Calculations on Na2KRbSe2 [P4mm] with DFT (r2SCAN) yield an average ε_∞ of 3.544, an orientationally averaged refractive index in the long-wavelength limit of 1.883 and a birefringence n_∥ − n_⊥ relative to the optic axis of -0.003.
Calculations on GaAuZr [F-43m] with DFT (PBEsol) (remark: doubtful) yield an average ε_∞ of 22.63 and an orientationally averaged refractive index in the long-wavelength limit of 4.757.